First-principles data

Within r2SCAN ΔSCF on r2SCAN+rVV10 geometries, a surface Ru atom (bonded to O and 9 Ru, and to Cl of the adsorbate; 1.1 Å below the adsorbate-free surface's top heavy atom; one of 2 alike) beside intact adsorbed MoOCl4 on 0.25 ML O(hcp)/Ru(0001)-(2×2) (adsorbed at an areal density of 0.99/nm²) (remark: its lab check passed, but had no case like this; at best metastable, as a reacted form is lower) is found to have a BE(Ru 3d5/2) relative to the Fermi edge with single-line experimental calibration of 280.15 eV, a ΔE$_{B}$(Ru 3d5/2) relative to the substrate line of 0.15 eV, a Ru 3d5/2 XPS shift due to initial-state effects, measured from the substrate's own peak of 0.19 eV and a Ru 3d5/2 XPS shift due to final-state effects, measured from the substrate's own peak of -0.04 eV.

Within RPBE ΔSCF on r2SCAN+rVV10 geometries, a surface Ru atom (bonded to 6 Al and 4 Ru, and to S of the adsorbate; 0.1 Å above the adsorbate-free surface's top heavy atom; one of 2 alike) beside adsorbed atomic S on bare RuAl (110) substrate (adsorbed at an areal density of 1.00/nm²) (remark: its lab check passed, but had no case like this; its calibration, in a metal, may not carry over) is found to have a BE(Ru 3d5/2) relative to the Fermi edge with single-line experimental calibration of 279.00 eV.